Computed values

formula	space group	case	measured	theory	result
defect chalcopyrite ZnIn$_2$Te$_4$	-	(100)-oriented surface	-	r²SCAN+rVV10	surface energy σ 0.51 J/m2
MgTi$_4$Co$_5$	No. 123	(105)-oriented surface	-	r2SCAN	surface energy σ 2.21 J/m2
BeGeN2	Pna21	-	-	G0W0@r²SCAN (with r²SCAN's spin-orbit coupling added)	calculated E$_g$^dir (G0W0+SOC) 5.60 eV; calculated offset of the smallest direct gap above the band gap in G0W0 with SOC 0.00 eV
K2MnCr2S6	C2/m	-	-	Boltzmann equation in r²SCAN	proportion of κ$_L$ due to wave-like phonon tunnelling at 300 K (Boltzmann equation, r2SCAN) 5.59 %; average phonon linewidth-to-frequency ratio at 300 K from the Boltzmann transport equation with r2SCAN 1.16 %
chalcopyrite MgSiP2	I-42d	-	band gap = 2.03 eV (chalcopyrite, 298 K, pseudodirect, E perpendicular to c, photoconductivity)	evGW0 from r²SCAN	smallest direct gap from eigenvalue self-consistent GW0 2.43 eV
PbCuAsO$_4$	No. 2	temperature: 600, bands: hse06, doping: 19	-	Boltzmann transport at a constant relaxation time (r²SCAN's bands fitted to HSE06's, with spin-orbit coupling)	thermoelectric power from the band structure alone for 10¹⁹ electrons/cm³ at 600 K -379 μV K⁻¹; m*$_{cond}$ (10¹⁹ electrons/cm³, 600 K) 0.90 m_0; electron Fermi-surface complexity factor (carrier density 10¹⁹ cm⁻³, T = 600 K) 1.1; n-type PF_max (600 K, τ = 10 fs) 17.1 μW/(cm K²); maximum n-type power factor along the best axis at 600 K (τ = 10 fs) 34.1 μW/(cm K²); peak σS² along the most favorable axis relative to σS² along the least favorable axis at equal n-type doping (600 K) 4.5
Ca3Al2O6	I4/mmm	-	-	r2SCAN	max. principal κ$_L$ (300 K, BTE, r2SCAN) 8.43 W/m-K
CuAl2-type Ta$_2$Ni	No. 140	-	-	r2SCAN	phonon-limited resistivity at 300 K along the most conductive direction (r2SCAN) 30.18 μΩ-cm; r2SCAN electrical resistivity anisotropy ratio (max/min) 1.57; r2SCAN electron-phonon resistivity at 77 K in the Ziman approximation 6.85 μΩ-cm; r2SCAN relative temperature coefficient of the electron-phonon resistivity, d(ln ρ)/dT, at 300 K 0.357 % per K; Drude mean free time of electrons at 300 K from the r2SCAN functional 7.7 fs; r2SCAN plasma frequency 3.99 eV